DFT results

F-terminated Si(111) (one F per top-layer Si atom), Cl atom (in Cl3Zr; bonded to Zr; one of 3 alike) of reacted ZrCl4 (split into Cl3FZr (with F from the slab, on F) and Cl (on Si)), at a coverage of 0.87/nm² | PBEsol ΔSCF on r2SCAN+rVV10 geometries (remark: not checked against measurements; an idealized termination; other products may be lower) | Cl 2p3/2 BE shift (reference: Cl attached to Zr in ZrCl4 vapor): -0.99 eV
clean (-111)-oriented monoclinic ZrO2 surface, Cl atom (bonded to 2 Zr of the surface) of reacted SiH3Cl (split into SiH3 (on O) and Cl (on Zr)), at a coverage of 0.75/nm² | r2SCAN ΔSCF on r2SCAN+rVV10 geometries (remark: not checked against measurements; other products may be lower) | Cl 2p3/2 BE shift (reference: Cl attached to Si in SiH3Cl vapor): -3.03 eV | Cl 2p3/2 binding-energy shift excluding final-state relaxation, relative to Cl bound to Si in gaseous SiH3Cl: -1.02 eV | Cl 2p3/2 core-level shift minus its initial-state part, relative to Cl bonded to Si in gas-phase SiH3Cl: -2.01 eV
am-HfO2 with a surface F concentration of 6.7 at./nm², Cl atom (bonded to Al, and to Hf of the surface) of intact adsorbed AlMe2Cl, at a coverage of 0.84/nm² | r2SCAN ΔSCF on r2SCAN+rVV10 geometries (remark: not checked against measurements; one small patch, and a learned potential made the glass; the surface is metastable, as it has a lower form) | Cl 2p3/2 core-level shift vs. gas-phase dimethylaluminum chloride (Cl bonded to Al): -0.66 eV | initial-state part of the Cl 2p3/2 shift (relative to Cl bonded to Al in gaseous AlMe2Cl): 0.76 eV | final-state (screening) part of the Cl 2p3/2 shift (relative to Cl bonded to Al in gaseous AlMe2Cl): -1.42 eV